Simulation summary

1. Al2SbP (No. 122), pressurized to 2 GPa: PBEsol lowest photon energy hν with α ≥ 10 μm⁻¹ 2.259 eV, optical reflectance for 589 nm light 35.25 %, RI at 589 nm 3.890, Im(ñ) at 589 nm 0.347, RI at 193 nm 1.025, Im(ñ) at 193 nm 2.557
2. CsRbLa2O4 (No. 187), uniaxial strain ε = -1% along [1-100]: PBEsol lowest photon energy hν with α ≥ 10 μm⁻¹ 4.147 eV, optical reflectance for 589 nm light 13.28 %, RI at 589 nm 2.147, Im(ñ) at 589 nm 0.000, RI at 193 nm 2.143, Im(ñ) at 193 nm 1.061
3. Ba2BiSbO6 (No. 148): QSGW lowest photon energy hν with α ≥ 10 μm⁻¹ 4.938 eV, optical reflectance for 589 nm light 12.39 %, RI at 589 nm 2.086, Im(ñ) at 589 nm 0.000, RI at 193 nm 2.518, Im(ñ) at 193 nm 0.665
4. chalcopyrite copper aluminum sulfide (No. 122), under biaxial strain of -2% in the (110) plane: r²SCAN lowest photon energy hν with α ≥ 10 μm⁻¹ 3.437 eV, optical reflectance for 589 nm light 20.77 %, RI at 589 nm 2.675, Im(ñ) at 589 nm 0.000, RI at 193 nm 2.630, Im(ñ) at 193 nm 1.016; vs experiment: unstrained CuAlS2 (chalcopyrite, I-42d): refractive index = 2.4